DFT results

At the r2SCAN on HSE06 geometries level, the (V_Si–O_C) defect complex in 3C-SiC (3C polytype, charge +1, spin 3/2, about C3v symmetry, nucleus: Si with 4 C at 1.88 to 1.89 Å, 4.61 Å from the atom with the most spin, mean of 6 alike) (remark: a state with opposed spins is lower; not HSE06's ground state) shows a net spin within the atom's Voronoi cell of 0.007 electrons. At the r2SCAN + harmonic transition-state theory level, H interstitial migration in Pt (Fm-3m, #225) (excl. tunneling effects) (remark: this method missed its lab check on activation energies; run without spin, though r2SCAN would give the crystal moments; rough, as the barrier is comparable to kT) shows a log₁₀ D (D in m²/s) at 100 °C of -8.0, a log₁₀ D (D in m²/s) at 400 °C of -7.6, a log₁₀ D (D in m²/s) at 800 °C of -7.4, an Arrhenius activation energy Ea of diffusion at 400 °C of 0.06 eV and a log10 of the diffusion pre-exponential factor D0 (m²/s) at 400 °C of -7.1. At the r2SCAN meta-GGA level, a Ga atom (bonded to 5 O; 3.32 Å from the defect) at interstitial H (charge -1; as H on metal; nearest metals Zn at 1.8 Å, In at 1.9 Å, Zn at 2.5 Å, In at 2.7 Å and Ga at 3.3 Å) in amorphous In-Ga-Zn oxide (In:Ga:Zn = 3:1:2) (remark: not checked against measurements; a learned potential made the glass; usually not the lowest form at this charge; includes a lasting rearrangement of the glass; without the cell's charged background, about 0.2 eV higher per unit of positive charge; with the core hole its sign may differ) shows an initial-state gallium 1s core-electron binding energy minus its mean value in the film without defects of -0.14 eV and a defect-induced initial-state shift in the Ga 1s binding energy of the same atom of 0.05 eV. At the DFT-LDA level, a 4-layer stack of H-MoTe2 in AbA BcB CaC BcB stacking (sites lettered from the bottom, anions in capitals) (remark: not checked against measurements) shows a lattice constant (fixed at the monolayer value) of 3.465 Å, a ΔV (top vacuum − bottom vacuum) of -69.3 mV and a 2D polarization Pz (+z upward, normal to the layers) of -0.614 pC/m. According to HSE06-D3(BJ)//r2SCAN+rVV10, the reaction GeCl2(g) + H* → GeHCl2* (insertion in a surface bond) at a surface Ge atom next to Si on H/Si(001)-(2×1) surface (in-plane supercell area of 2.36 nm²) (remark: not checked against measurements) has a forward barrier from the adsorbed state of 1.21 eV, a saddle-point energy relative to the reactant asymptote of 0.44 eV, a reverse barrier height of 1.72 eV and an overall energy barrier (largest rise from any state to a subsequent one) of 1.21 eV. At the r2SCAN-D4/SMD//B3LYP-D4 level, the H3PO4-assisted Ge-Si hydrolysis step in aqueous etching of SiGe (modeled by the GeH2(SiH3)-SiH3 cluster) (1 M etchant, +3 explicit H2O, direct reaction, no adduct formed) (remark: this method missed its lab check; ωB97M-V's barriers for Ge and SiGe are far above those from measured etch rates) shows a Δ‡G at 25 °C (greatest increase from the reactants or any preceding local minimum) of 195.4 kJ/mol and a lg(k/s⁻¹) per bond from Eyring theory at 25 °C and c(etchant) = 1 mol/L of -21.4. According to optB88-vdW//r2SCAN+rVV10, MoO2Cl2 adsorbed on a full inhibitor layer of butanoic acid (bound by nPrCOOH → C4H7O* + O* + ½ H2; 3.9 per nm²) on clean Mo(110) (A = 1.54 nm² per cell) (remark: not checked against measurements; it binds more strongly between the inhibitors; the inhibitors move aside, over an unknown barrier) has a molecular E_ads, negative for exothermic adsorption of -1.16 eV. According to r2SCAN+rVV10, initially bare monoclinic ZrO2(-111), after adsorbing 6.8 HF per nm² (1.33 nm² cell) (remark: a rebuilt layer, which a real surface needn't reach; from a provisional projection) has an average ICOHP of the F-Zr bonds for added F coordinated to 1 Zr of -5.65 eV and an ICOBI-derived mean bond order of F–Zr bonds formed by added F having 1 Zr in the first coordination shell of 0.69. At the optB88-vdW//rev-vdW-DF2 level, the dissociation of adsorbed SiClF2 into adsorbed SiF2 and Cl on Ni/Si-terminated NiSi(010) (b < a < c setting) (remark: not checked against measurements) shows a reaction energy with each species adsorbed separately of -0.39 eV. According to r2SCAN meta-GGA, β-Ga2O3:Br (C2/m) with [Br] = 3.2×10²¹ cm⁻³ (5.56% of the O sites) (periodic array of neutral dopants, site beside 3 Ga (1 of them tetrahedral), at the undoped r2SCAN lattice, no spin-orbit coupling) (remark: the same calculation in HSE06 missed its lab check; forms that distort the whole host were lower) has an optical band gap widening of the undoped host with the same number of electrons in the rigid-band model of 1.910 eV, an electron effective mass from the plasma frequency (undoped host, rigid bands, same n) of 0.593 mₑ and an unscreened plasma frequency ħω_p (rigid-band model of the undoped host, same electron density) of 2.72 eV. At the ωB97M-V/C-PCM//B3LYP-D4 level, the aqueous cleavage of the Si-O bond of SiF3-OSi(NH2)3 (a cluster model of silicon oxynitride) by water (helped by H3PO4) (3 further explicit waters, etchant at 1 mol/L, associative path) (remark: this method missed its lab check; in ωB97M-V/SMD it lies below a neighboring minimum, so is no barrier from that side) shows a Gibbs free energy of TS3 (H transfer) relative to the separated reactants at 25 °C of -18.0 kJ/mol and a ΔG(TS4) vs. separated reactants (H transfer, 25 °C) of 10.7 kJ/mol. At the PBEsol on HSE06 geometries level, N_O in HfZrO4 (Pc, #7) (polar o-phase, (001) planes stacked Hf/Zr/Hf/Zr, q = 0, spin state S = 1/2, O site with a first shell of 2 Hf + 1 Zr at d_avg = 2.11 Å, local symmetry ~C1) (remark: this charge is never the stable one) shows a N↑ − N↓ summed over all Hf atoms of 0.00 electrons, a N↑ − N↓ summed over all N atoms of 0.76 electrons, a N↑ − N↓ summed over all O atoms of 0.25 electrons and a N↑ − N↓ summed over all Zr atoms of -0.01 electrons. At the r2SCAN (VASP) level, N on Sb's site at the antiphase boundary on (110) in GaSb (F-43m) (charge 0) (remark: not checked against measurements) shows a segregation energy at the site closest to the fault plane (negative = bound) of 0.327 eV and an E_seg at the most stable site near the fault, negative for binding of -0.065 eV. At the r2SCAN+rVV10 level, the reaction HCl(g) → HCl(surface, split or whole) on HCl/Y2O3(111) (bixbyite phase, coverage 9.3 nm⁻², clean starting surface) (surface area of 1.94 nm² per cell) (remark: not checked against measurements; a rebuilt layer, which a real surface needn't reach) shows a coverage-averaged reaction energy, 0 → this coverage of -1.77 eV and an interval-averaged reaction energy (coverage from 6.2/nm² to the current coverage) of -0.93 eV. According to scalar-relativistic LDA, an isolated pair of neutral O and S atoms (lowest electronic state found, relative to the separate atoms) (remark: not checked against measurements) has a pair potential V(r) at r = 0.35 Å of 858.3 eV, a pair potential V(r) at r = 0.4 Å of 609.6 eV, a pair potential V(r) at r = 0.45 Å of 448.0 eV, a pair potential V(r) at r = 0.5 Å of 339.9 eV, a pair potential V(r) at r = 0.6 Å of 209.4 eV and a pair potential V(r) at r = 0.7 Å of 120.8 eV. At the r2SCAN with semicore states level, an O atom (bonded to 3 In and 1 Ga at 2.11 to 2.23 Å) in amorphous InGaZnO4 of low density (5.53 g/cm³) (defect-free, quenched sample 8) (remark: such values missed their lab check; a learned potential made the glass) shows a NQCC C_Q for ¹⁷O of -2.25 MHz. At the a collision-limit estimate on ωB97M(2)//PBE0-D3(BJ) level, the gas-phase reaction SiH3(dmp) → SiH3 + dmp (dmp: 3-dimethylaminopropyl) (remark: not checked against measurements) shows an upper bound on log10(k∞/s⁻¹) at 200 °C of -20.6, an upper bound on log10(k∞/s⁻¹) at 300 °C of -13.5 and an upper bound on log10(k∞/s⁻¹) at 400 °C of -8.6. At the r2SCAN+rVV10 level, wurtzite AlN with 8.33% In on the cation sublattice ((0001) thin film, in-plane biaxial strain -1%, one Al44In4N48 quasirandom supercell, homogeneous ferroelectric switching along the path through the planar h-BN-like configuration) shows an average displacement of the anions with respect to the cations of 1.232 Å and an effective anion charge averaged over the switching path of -2.95 e. At the r2SCAN meta-GGA level, Pt_In in bixbyite In2O3 (charge +1, on the In site with 6 O at 2.18 Å, atom: O with 1 Pt at 2.04 Å and 3 In at 2.20 to 2.26 Å, 2.0 Å from the defect) shows a ground-state Bader charge of O of -1.13 e and a Δq_Bader(O) relative to the pristine bulk of 0.16 e. At the r2SCAN+rVV10 level, the reaction O-SiH3* + NH2 → O-SiH2* + NH3 (hydrogen abstraction by a radical; following O-H* + SiH3(NiPr2) → O-SiH3* + HNiPr2; the grafted Si is bonded to one O of the surface) on hydroxylated α-cristobalite SiO2(101) (single silanols, 4.9 OH/nm²) (in-plane supercell area of 1.63 nm²) (remark: not checked against measurements; no other adsorption site was searched) shows a reactant adsorption energy (negative if bound) of -0.49 eV. According to RPBE//rev-vdW-DF2, Ti(CH3CH(CH3)O)2 adsorbed on Si/Ti-terminated Ti5Si3(0001) (remark: the same calculation in rev-vdW-DF2 missed its lab check; its magnetic state may differ from rev-vdW-DF2's; the program warned about an electronic state) has a formation energy referenced to solid Ti and gas-phase CH4, H2O and H2 of 2.15 eV. At the PBE0-D3(BJ)//ωB97X-D3(BJ) level, dissociative ionization of gaseous TiF4(CO) by electron impact to give TiF4 + CO⁺ + 2 e⁻ (remark: not checked against measurements) shows a thermochemical threshold Eth(0 K) of 14.11 eV. According to optB88-vdW//rev-vdW-DF2, SiH2Cl2(ads) → SiH2Cl(ads) + Cl(ads) on Si-terminated Mo3Si(110) (remark: the same calculation in rev-vdW-DF2 missed its lab check) has a reaction barrier measured from the adsorbed reactant of 0.33 eV and an ETS − E(gas-phase reactant) of -1.11 eV. According to r2SCAN ΔSCF on r2SCAN+rVV10 geometries, a surface Rh atom (bonded to 9 Rh, and to O of the adsorbate; 0.1 Å above the adsorbate-free surface's top heavy atom) beside the adsorbed product of the step MoO2Cl* → MoO2* + Cl* (earlier: MoO2Cl2 dissociates at its bond to Cl) on clean Rh(111) (surface coverage 1.01 nm⁻²) (remark: its lab check passed, but had no case like this; the product may have lower forms) has a Rh 3d5/2 core-electron binding energy (CEBE) from EF on a scale anchored to one measured line of 307.15 eV, an EB(Rh 3d5/2) − EB(substrate Rh 3d5/2) of -0.07 eV, a Rh 3d5/2 CLS in the initial-state approximation, relative to the substrate peak of -0.16 eV and a ΔBE_final(Rh 3d5/2) vs. substrate peak of 0.09 eV.